Calculated properties

| compound | space group | functional | result |
|---|---|---|---|
| LiCaB9 | C2/m | r²SCAN | bulk modulus 145 GPa |
| Mn2Co5Ir13 | Cm | r²SCAN | energy of formation -0.05 eV per atom |
| HfPb | P4/nmm | GGA-PBEsol | density 12.63 g/cm³; energy above competing phases 122 meV/atom; states at Fermi level 0.70 per eV per atom |
| NbGaGe (niobium gallium germanide) | Cmcm, No. 63 | PBE0 | calculated band gap 0.00 eV |